The reaction SiH2Cl2(g) → SiHCl2* + H* (dissociative adsorption) at neighbouring atoms of two dimers in one row (bare Si and bare Si) on bare silicon (001) wafer surface, 2×1 reconstructed (periodic surface cell, 2.36 nm²) was studied in RPBE//r²SCAN+rVV10 (remark: not checked against measurements), where its adsorption energy before reaction, E(adsorbed) − E(separated) equals 0.27 eV.

Within r²SCAN+rVV10, the reaction Ta-O-H* + LaCp3 → Ta-O-La(C5H5)2* + CpH (next cycle's ligand exchange; following O-H* + TaCl5 → O-TaCl4* + HCl and then O-TaCl4* + H2O → O-TaCl3(OH)* + HCl and then O-TaCl3(OH)* + H2O → O-TaCl2(OH)2* + HCl and then O-TaCl2(OH)2* + H2O → O-TaCl(OH)3* + HCl and then O-TaCl(OH)3* + H2O → O-Ta(OH)4* + HCl; the grafted Ta is bonded to one O and one OH of the surface) on α-cristobalite SiO2(101) slab with 4.9 single Si–OH groups per square nanometer of surface (slab area 1.63 nm² per cell) (remark: not checked against measurements) is found to have an E(pre-reaction complex) − E(surface) − E(gas-phase reactant) of -1.63 eV, a ΔE_rxn (separated reactants → separated products) of -0.87 eV, an energy of the separated products relative to the separated reactants for the best site identified of -1.25 eV, a relative energy of the adsorbed product state before desorption (separated reactants = 0) of -1.66 eV and a gaseous product desorption energy of 0.79 eV.

The reaction PCl3(g) → PCl2* + Cl* (dissociative adsorption) at the two atoms of one dimer (bare Ge and bare Ge) on Ge(001)-(2×1) with all other surface sites capped by H (periodic surface cell, 2.56 nm²) was studied in RPBE//r²SCAN+rVV10 (remark: not checked against measurements), where its adsorption energy before reaction, E(adsorbed) − E(separated) equals 0.07 eV and its E(product) − E(separated reactants) equals -1.17 eV.

The reaction O-H* + Ta(OEt)5 → O-Ta(OEt)4* + EtOH (first ligand exchange) on hydroxylated α-Al2O3(0001) surface with 15.3 nm⁻² of bridging OH (slab area 1.37 nm² per cell) was studied in rev-vdW-DF2//r²SCAN+rVV10 (remark: not checked against measurements), where its E(pre-reaction complex) − E(surface) − E(gas-phase reactant) equals -1.90 eV, its ΔE_rxn (separated reactants → separated products) equals -0.42 eV, its energy of the separated products relative to the separated reactants for the best site identified equals -1.14 eV, its relative energy of the adsorbed product state before desorption (separated reactants = 0) equals -1.93 eV and its gaseous product desorption energy equals 1.52 eV.

Within r²SCAN+rVV10, the etch step (*N)SiF3 + HF(g) → *NH + SiF4(g) (HF breaking the last Si-N back bond; once the site has reacted with 2 HF; the site also has a dative bond to *NH2) on (10-10)-oriented β-Si3N4 covered by NH2 and NH species at respective areal densities of 4.5 and 4.5 per nm² (supercell cross-section 1.32 nm²) (remark: not checked against measurements) is found to have an E_ads = E(surface + reactant) − E(surface) − E(reactant) of -0.84 eV, a ΔE (separated reactants → separated products) of -0.40 eV, a relative energy of the adsorbed product state (separated reactants = 0) of -1.47 eV and a desorption energy of the gas-phase product of 1.07 eV.